DFT results

(11-20)-oriented Zn4Se3S surface in R3m, No. 160 by the study of adsorption in HSE06 (starting from r²SCAN's structures) → adsorption energy of CO by HSE06 -0.23 eV